DFT results

RPBE-D3//r2SCAN+rVV10 predicts that Mo(NMe2)4 adsorbed on amorphous SiO2 with 4.1 F per nm² (coverage 0.69 per nm², reacted: 1 of its N on 1 Si, its Mo on 2 O, inserted into a surface bond, and in the surface 1 Si-O bond opened) (remark: not checked against measurements; one small patch, and a learned potential made the glass; the surface is metastable, as it has a lower form; other products may be lower) has an energy change on reactive adsorption of the gas-phase molecule (negative if exothermic) of -0.67 eV.
rev-vdW-DF2//r2SCAN+rVV10 predicts that hexafluoroacetylacetone (enol) adsorbed on Si(111), with one H on each top Si atom (coverage 0.87 per nm², reacted: C5H3O2F6 (with H from the surface, on Si)) (remark: not checked against measurements; other products may be lower) has an energy change on reactive adsorption of the gas-phase molecule (negative if exothermic) of -1.44 eV.